Calculated properties

Q: What does LAK on r2SCAN geometries give for an O atom (bonded to 1 In, 1 Ga and 1 Zn; to 1 In, 1 Ga and 2 Zn without the defect; 2.42 Å from the defect) at an O vacancy holding one H (charge +1; as H on metal; the missing O was bonded to 3 In and 1 Ga; nearest metals In at 2.2 Å, Ga at 2.3 Å, In at 2.3 Å, In at 2.7 Å and Ga at 3.6 Å) in InGaZnO4 in the amorphous phase (remark: such values missed their lab check; a learned potential made the glass)?
A: The quadrupole coupling C_Q of ¹⁷O is 5.02 MHz.